Computed values

| Compound | Case | Method | Remark | Result |
|---|---|---|---|---|
| Si–Ge bond cleavage in SiH2(GeH3)-GeH3 (a cluster model of SiGe) by OH⁻ in aqueous solution | 2 additional explicit H₂O, etchant at 1 mol L⁻¹, associative reaction path | PBE0-D3(BJ)/SMD//B3LYP-D4 | this method missed its lab check; the change with temperature is unreliable; ωB97M-V's barriers for Ge and SiGe are far above those from measured etch rates | per-bond log10 TST rate (rate in s⁻¹) for 1 M etchant at T = 80 °C 4.8 |
| cleavage by H3PO4 in water of the Si-O bond linking Si(CH2Cl)(CH3)2 and OSiH3 in a cluster model of a silylated oxide or low-k film | adduct-free direct pathway, 1 M etchant, 3 added explicit waters | r2SCAN-D4/SMD//B3LYP-D4 | this method missed its lab check; the change with temperature is unreliable | per-bond log10 TST rate (rate in s⁻¹) for 1 M etchant at T = 80 °C -3.8; per-bond log10 TST rate (rate in s⁻¹) for 1 M etchant at T = 160 °C -2.6 |
| H2O2(aq) oxidation of the Si–C bond of the SiC or SiCO cluster model Si(OH)2F–CH2SiH3 | stepwise oxidative pathway, 1 M etchant, 3 added explicit waters | LC-ωPBE-D3(BJ)/SMD//B3LYP-D4 | this method missed its lab check; the change with temperature is unreliable | per-bond log10 TST rate (rate in s⁻¹) for 1 M etchant at T = 80 °C -13.6 |
| the aqueous cleavage of the Ge-Ge bond of Ge(OH)F2-GeH3 (a cluster model of germanium) by HF | 3 further explicit waters, etchant at 1 mol/L, associative path | LC-ωPBE-D3(BJ)/SMD//B3LYP-D4 | this method missed its lab check; the change with temperature is unreliable; ωB97M-V's barriers for Ge and SiGe are far above those from measured etch rates | per-bond log10 TST rate (rate in s⁻¹) for 1 M etchant at T = 80 °C -18.6 |
| cleavage of the Si–O bond in Si(CH3)(OH)2-OSiH3, a molecular model of low-k organosilicate glass, by the OH⁻ ion in water | 2 additional explicit H₂O, etchant at 1 mol L⁻¹, associative reaction path | PBE0-D3(BJ)/SMD//B3LYP-D4 | this method missed its lab check; the change with temperature is unreliable | per-bond log10 TST rate (rate in s⁻¹) for 1 M etchant at T = 80 °C 3.8 |
| silicon nitride wet-etch step in which H2O cleaves the Si-N bond of the model cluster SiF3-NHSiH3 in aqueous solution | pure water, 2 explicit water molecules added, via the associative pathway | r2SCAN-D4/SMD//B3LYP-D4 | this method missed its lab check; the change with temperature is unreliable; ωB97M-V's Si-N barriers are far below those from measured etch rates | lg(k/s⁻¹) per bond from Eyring theory in pure H2O at 80 °C 6.0; lg(k/s⁻¹) per bond from Eyring theory in pure H2O at 160 °C 5.7 |
| water-induced Si–O bond scission in aqueous Si(OH)F2-OSiH3 (a molecular model of SiO2) | pure water, 6 explicit water molecules added, via the associative pathway | r2SCAN-D4/SMD//B3LYP-D4 | this method missed its lab check; the change with temperature is unreliable | lg(k/s⁻¹) per bond from Eyring theory in pure H2O at 80 °C 7.3; lg(k/s⁻¹) per bond from Eyring theory in pure H2O at 160 °C 6.7 |
| the aqueous oxidation of the Ge-H bond of Ge(GeH3)(SiH3)2-H (a cluster model of SiGe) by peracetic acid | 3 further explicit waters, etchant at 1 mol/L, one-step oxidation | r2SCAN-D4/SMD//B3LYP-D4 | this method missed its lab check; the change with temperature is unreliable; B3LYP-D4 and ωB97M-V disagree, so the saddle may be misplaced; ωB97M-V's barriers for Ge and SiGe are far above those from measured etch rates | per-bond log10 TST rate (rate in s⁻¹) for 1 M etchant at T = 80 °C 2.8 |